First-principles data

When a Zr(Hf)-N(i) pair in monoclinic hafnium oxide in P21/c (charge +2, spin 1/2, about C1 symmetry, nucleus: Hf with 7 O at 2.03 to 2.26 Å and 1 N at 2.93 Å, 2.93 Å from the atom with the most spin) is calculated with PBEsol on HSE06 geometries (remark: the isotropic part lacks core polarization), the isotropic ¹⁷⁷Hf hyperfine coupling a is 26.2 MHz and the axial ¹⁷⁷Hf hyperfine coupling b (A∥ = a + 2b) is 2.03 MHz. We ran PBEsol ΔSCF on r2SCAN geometries on Ge on Zr's site next to Hf on Zr's site in monoclinic ZrO2 in P21/c (charge -2, atom: O with 1 Ge at 2.03 Å, 1 Zr at 2.05 Å and 1 Hf at 2.07 Å, 2.0 Å from the defect) (remark: such values missed their lab check) and found that its core-level O 1s binding-energy shift (relative to the same site in the perfect crystal) is -0.36 eV and its core-level O 1s binding-energy shift (relative to the mean over O's sites in the perfect crystal) is -0.58 eV.